hexagonal AlTi2C (P63/mmc), B trapped at a vacancy of Ti, B coordinated by 3 C / RPBE on rescaled r2SCAN geometries (remark: not checked against measurements; the lone vacancy reconstructs, with one Al atom moved from its own site to a site of Ti) / interstitial B–vacancy binding energy without zero-point correction (positive = attractive): 0.85 eV / vacancy trap binding energy for the boron interstitial (attraction positive, r2SCAN ZPVE included): 0.82 eV
Cu self-diffusion along the Σ11 (113)[1-10] symmetric tilt grain boundary in fcc Cu / RPBE (remark: the same calculation in r2SCAN missed its lab check) / formation energy of a Cu vacancy, E_f^vac: 0.85 eV / self-interstitial formation energy E_f^SIA of Cu: 1.76 eV
cubic Si (Fd-3m), Lomer edge dislocation, Burgers vector 1/2⟨110⟩, line along ⟨110⟩, glide plane (001), core structure: 5/7 ring, dipole array with cores 19 Å apart / r²SCAN (remark: not checked against measurements; the crystal between the cell's cores is strongly sheared) / line energy of the dislocation, sum of core energy and elastic strain energy: 1.163 eV/Å / elastic energy prefactor Kb²/(4π) of the dislocation line: 0.675 eV/Å / excess volume per unit length of dislocation line: 2.2 Å³/Å
AlN, interstitial C, in the q = -2 charge state / r²SCAN / C–Al distance (4th nearest Al atom): 2.01 Å / C–Al stretching force constant for the 4th nearest Al atom: 6.6 eV/Å²